Simulation summary

Formula  Symmetry  Functional  Formation energy from the elements [eV atom⁻¹]
In4Rh5Gd  No. 83  r2SCAN meta-GGA  -0.6